formula  space group  method  result
monoclinic PbMgRbCs  P2₁/m  DFT-r2SCAN  valence-band hole effective mass at an angle of 16° to c 1.2 m_e; b-axis hole mass mh,b 2.7 m_e; mh at 16° to the (100) plane normal 4.8 m_e
monoclinic RuLuCa₂O₆  P2₁/c  DFT-r2SCAN  b-axis hole mass mh,b 3.1 m_e; hole effective mass at 12° from the a axis 4.9 m_e; mh at 12° to the (001) plane normal 8.0 m_e
FrLiCm2O4  Cmcm  DFT-r2SCAN  effective mass of holes in the a direction 2.6 m_e; b-axis hole mass mh,b 3.1 m_e; hole mass parallel to the c-axis 28 m_e
KBaB5O9  P21/c  DFT-r2SCAN  b-axis hole mass mh,b 4.0 m_e; hole mass parallel to the c-axis 5.9 m_e
rhombohedral C₁₈H₄₈Si₄Sn  R3  r2SCAN+rVV10  basal-plane hole effective mass 39 m_e; hole mass parallel to the c-axis 18 m_e
monoclinic MoNpSr₂O₆  P2₁/c  r2SCAN+U  hole effective mass at 12° from the a axis 3.1 m_e; b-axis hole mass mh,b 4.0 m_e; mh at 12° to the (001) plane normal 4.1 m_e
orthorhombic BaSb₂Xe₅F₂₂  Fmmm  DFT-r2SCAN  effective mass of holes in the a direction 3.1 m_e; b-axis hole mass mh,b 3.1 m_e
orthorhombic Bi₂GaRb₃  Ibam  r2SCAN+rVV10  b-axis hole mass mh,b 1.2 m_e; hole mass parallel to the c-axis 1.2 m_e; effective mass of holes in the a direction 1.8 m_e
rhombohedral Np₃BiNa₄S₈  R3̄m  DFT-r2SCAN  basal-plane hole effective mass 1.2 m_e
CaReO4I  C2/m  r2SCAN+rVV10  b-axis hole mass mh,b 3.5 m_e; effective mass of holes in the a direction 8.6 m_e
triclinic MoSn₂RbF₈  P1̄  r2SCAN+U  hole mass along an axis tilted 4° from [110] 13 m_e; mh at 6° to the (001) plane normal 25 m_e
alpha-Mg3Bi2  P-3m1  r2SCAN+rVV10  basal-plane hole effective mass 1.1 m_e; hole mass parallel to the c-axis 0.078 m_e
PdPtS2  Pmmm  DFT-r2SCAN  hole mass parallel to the c-axis 0.37 m_e; b-axis hole mass mh,b 0.80 m_e; effective mass of holes in the a direction 1.8 m_e
tetragonal AuCuCs₂H₆  I4/mmm  DFT-r2SCAN  basal-plane hole effective mass 0.61 m_e; hole mass parallel to the c-axis 5.2 m_e
tetragonal CrTlF₃  P4/mbm  r2SCAN+U  basal-plane hole effective mass 5.1 m_e; hole mass parallel to the c-axis 3.5 m_e
tetragonal TiBa₃O₅  I4/mcm  DFT-r2SCAN  basal-plane hole effective mass 0.97 m_e
orthorhombic HgPb₂BaF₈  Pmmm  DFT-r2SCAN  b-axis hole mass mh,b 2.8 m_e; hole mass parallel to the c-axis 4.1 m_e; effective mass of holes in the a direction 5.8 m_e
monoclinic TlN₂H₆Cl  C2/c  r2SCAN+rVV10  b-axis hole mass mh,b 1.0 m_e; hole mass along an axis tilted 2° from [101] 1.3 m_e; hole mass along an axis tilted 25° from [101̄] 6.7 m_e
trigonal VNbSrO₆  P3  DFT-r2SCAN  basal-plane hole effective mass 3.7 m_e; hole mass parallel to the c-axis 6.3 m_e
hexagonal CdRaOTe  P6₃mc  r2SCAN+rVV10  basal-plane hole effective mass 0.61 m_e; hole mass parallel to the c-axis 3.2 m_e
orthorhombic Fr₂N₂O₅  Ima2  DFT-r2SCAN  hole mass parallel to the c-axis 32 m_e
trigonal RuLiCs₂I₆  P3̄m1  r2SCAN+rVV10  basal-plane hole effective mass 5.0 m_e; hole mass parallel to the c-axis 6.6 m_e
trigonal RuLiRbCl₆  P312  r2SCAN+rVV10  basal-plane hole effective mass 7.9 m_e; hole mass parallel to the c-axis 5.7 m_e
PdHfF6  R-3  DFT-r2SCAN  basal-plane hole effective mass 15 m_e; hole mass parallel to the c-axis 15 m_e